Compound; Space group; System; Method; Remark; E(q = -1, Req of q = -2) − E(q = -1, Req of q = -1) [eV]; Huang–Rhys factor for lattice relaxation after the charge-state change -2 → -1, evaluated in charge state -1; Effective mode energy in charge state -1, one-dimensional -1/-2 configuration coordinate [meV]; E(q = -2, Req of q = -1) − E(q = -2, Req of q = -2) [eV]; Huang–Rhys factor for lattice relaxation after the charge-state change -1 → -2, evaluated in charge state -2; Effective mode energy in charge state -2, one-dimensional -1/-2 configuration coordinate [meV]
o-HfO2; Pca2_1, No. 29; O interstitial, total spin moment of 1 μB in the -1 charge state and 0 μB in the -2 charge state; HISS; "one charge is never the lowest (negative U); such values missed their lab check"; 1.66; 49; 30; 2.02; 55; 34